DFT results

| formula | space group | case | method | remark | result |
|---|---|---|---|---|---|
| Ti$_2$CSi | #25 | biaxial ε$_∥$ = +0.8%, (001) plane | DFT-PBEsol | - | longest center-to-vertex distance in the Ti coordination polyhedron 2.209 Å; relative change in the (001) interplanar spacing -0.535 % |
| WMoSSe3 | P3m1 | - | PBE+D3(BJ) | - | computed bandgap energy 0.7 eV |
| HfTe$_3$ | - | nanosheet | DFT-r2SCAN | doubtful: the k-mesh, or the interpolation on it, may be too coarse | work function Φ 5.3 eV |
| Ca$_2$AsCl | #156 | - | DFT-PBEsol | - | volume 29 A^3/atom |
| C | Fd-3m | -1% biaxial strain in the (001) plane | AIREBO (force field) | - | E(ε) − E(0) 4.358 meV/atom; average in-plane stress (σ$_{xx}$ + σ$_{yy}$)/2 (tensile > 0) -12.64 GPa |
| NiCu$_3$Al$_6$ | #156 | - | DFT-PBE | - | heat of formation -0.3 eV atom⁻¹ |
| ordered Ga$_{0.75}$Al$_{0.25}$As$_{0.25}$P$_{0.5}$Sb$_{0.25}$ | #39 | - | DFT-PBEsol | - | heat of formation -0.3 eV atom⁻¹ |
| BaSrZrSnO$_6$ | #216 | biaxial ε$_∥$ = +0.8%, (001) plane | HSE06@PBE | - | computed direct gap E$_g$,dir 6.029 eV |
| Th$_2$N$_2$S | #139 | - | SevenNet-0+D3(BJ) (machine-learned potential) | - | volume 20 A^3/atom |
| ordered Sn$_{0.25}$Si$_{0.25}$Ge$_{0.5}$ | #156 | P3m1 ordering, 17% unlike pairs | DFT-PBE | - | mass density 4.694 g/cm³; mean NN distance 2.513 Å; unit-cell parameter a 4.179 Å; c-axis lattice parameter 20.50 Å |
| YRu$_3$SnSi | #187 | - | PBE+SOC | - | net magnetization 0.1 Bohr magnetons per atom |
| Ni$_3$Pb$_2$S$_2$ | #166 | ε$_{biax}$ = +3% in the (0001) plane, all other strains zero | WC | doubtful: so small a gap may close between the k-points | computed bandgap energy 0.0 eV |